Calculated properties

Crystal  Case  Functional  Remark  min. d(As–Ga), adsorbate As to surface Ga [Å]  Largest change in As–H bond distance upon adsorption [Å]
AsH3/In0.5Ga0.5As(110) adsorption system with a bare substrate  not dissociated, surface concentration 0.69E14 cm-2  r²SCAN+rVV10  the alloy is an ordered stand-in  2.63  -0.013